First-principles data

Within GW (G0W0@r2SCAN), HfTi2S6 (space group P-31m, No. 162) is found to have a theoretical smallest direct gap of 1.821 eV. Within HSE06+D3, CBr2Se4 (space group Pna21) (+1.5% uniaxial strain along [010], other dimensions held) is found to have a theoretical smallest direct gap of 2.697 eV, an energy relative to the unstrained cell of 0.043 meV/atom and a uniaxial stress, positive in tension of 0.123 GPa. Ba2Al3GaO8 (space group P3, No. 143) was studied in HISS, where its theoretical smallest direct gap equals 6.428 eV. SiGeO4 (space group I-4) was studied in hybrid DFT (HSE06), where its theoretical smallest direct gap equals 6.849 eV. Within r2SCAN+D3(BJ), C16H10ZnN4O2 (space group P-1) is found to have a theoretical smallest direct gap of 2.666 eV. Within HISS, Sr2AsBr (space group R-3m, No. 166) (at the lattice parameters of Sr2AsCl) is found to have a theoretical smallest direct gap of 2.428 eV, a hole mass (harmonic mean over directions) of 0.652 m_e, a shear modulus (Hill average) of 22.73 GPa, a Young's modulus (Hill average) of 56.96 GPa, an elastic constant C11 of 76.08 GPa and an elastic constant C12 of 23.35 GPa. C8H12O4 (space group P-1, No. 2) (under 4 GPa pressure) was studied in DD-r2SCANH, where its theoretical smallest direct gap equals 6.960 eV. Within mTASK, MgC2 (space group P42/mnm, No. 136) (biaxial ε∥ = -0.75%, (110) plane) is found to have a theoretical smallest direct gap of 3.864 eV.